(010) 180° DW in polar Pca21-phase ZrO2, tetragonal pattern, in-register polar layers, +1% biaxial strain perpendicular to the polar axis by LDA on r²SCAN+rVV10 geometries (remark: not checked against measurements; may be far too low, as this method favours a form midway through the step) → barrier for the whole wall to move one step, with oxygen staying in its cation tetrahedron 9.8 mJ/m²